First-principles data

## Tl8C4Te2SeS in R3m, ε_biax = +2% in the (11-20) plane
GGA-PBEsol results
out-of-plane strain normal to (11-20): -1.458 %

## Ti2Pt2GeSi in R3m, ε_biax = -1% in the (11-20) plane
GGA-PBEsol results
out-of-plane strain normal to (11-20): 0.857 %

## Hf2VN3 in P-3m1, ε_biax = +1.2% in the (11-20) plane
r²SCAN results
out-of-plane strain normal to (11-20): -1.244 %

## Sc2Ge2Te5 in P-3m1, -1% biaxial strain in the (11-20) plane
r²SCAN+rVV10 results
out-of-plane strain normal to (11-20): 0.486 %

## In2S3 in R-3c, ε_biax = +1.5% in the (11-20) plane
GGA-PBEsol results
out-of-plane strain normal to (11-20): -1.494 %

## Ba3SrTa2O9 in P-3m1, +1.6% biaxial strain in the (11-20) plane
GGA-PBEsol results
out-of-plane strain normal to (11-20): -1.052 %

## Zr2N2S in P-3m1, -2.4% biaxial strain in the (11-20) plane
GGA-PBEsol results
out-of-plane strain normal to (11-20): 2.212 %

## ordered Sc0.5Ga0.5N in P3m1, ε_biax = +3% in the (11-20) plane
GGA-PBE results
out-of-plane strain normal to (11-20): -2.216 %

## ordered AlP0.5Sb0.5 in R3m, ε_biax = -2.4% in the (11-20) plane
GGA-PBEsol results
out-of-plane strain normal to (11-20): 1.745 %

## Ti2CO in R-3m, -2% biaxial strain in the (11-20) plane
GGA-PBEsol results
out-of-plane strain normal to (11-20): 1.322 %

## 4H-SiC, ε_biax = -1.6% in the (11-20) plane
GGA-PBEsol results
out-of-plane strain normal to (11-20): 0.638 %

## ordered MnSe0.5Te0.5 in P-6m2, ε_biax = -1% in the (11-20) plane
GGA-PBE results
out-of-plane strain normal to (11-20): 0.885 %

## Ca2PbF6 in P-3m1, -0.5% biaxial strain in the (11-20) plane
GGA-PBE results
out-of-plane strain normal to (11-20): 0.529 %

## ZrCo6Ge6 in P6/mmm, ε_biax = +1.6% in the (11-20) plane
DFT-LDA results
out-of-plane strain normal to (11-20): -1.070 %

## YGa2Al3N6 in P3m1, +3% biaxial strain in the (11-20) plane
GGA-PBE results
out-of-plane strain normal to (11-20): -1.593 %

## CaMg2PBi in P3m1, +3.6% biaxial strain in the (11-20) plane
GGA-PBEsol results
out-of-plane strain normal to (11-20): -2.377 %

## gray selenium (Se), ε_biax = +2% in the (11-20) plane
PBE+D3(BJ) results
out-of-plane strain normal to (11-20): -1.839 %

## MgAuGa in P-62m, ε_biax = -1% in the (11-20) plane
r²SCAN results
out-of-plane strain normal to (11-20): 0.949 %

## Mg2Cd3Zn3O8 in P3m1, ε_biax = +2.4% in the (11-20) plane
GGA-PBEsol results
out-of-plane strain normal to (11-20): -2.710 %

## Cu3TaSe3S in R3m, ε_biax = +1.5% in the (11-20) plane
GGA-PBEsol results
remark: doubtful
out-of-plane strain normal to (11-20): -0.924 %

## LiNbO3-type InFeO3 in R3c, ε_biax = +2% in the (11-20) plane
r²SCAN results
remark: not the ground state
out-of-plane strain normal to (11-20): -1.671 %

## Mn2CoNiSb2 in R3m, +0.8% biaxial strain in the (11-20) plane
GGA-PBE results
out-of-plane strain normal to (11-20): -0.681 %

## Hg5Zn3S7Se in P3m1, ε_biax = -1.5% in the (11-20) plane
GGA-PBE results
out-of-plane strain normal to (11-20): 1.708 %

## Ti7C3N4 in R3m, ε_biax = -1.5% in the (11-20) plane
r²SCAN results
out-of-plane strain normal to (11-20): 0.856 %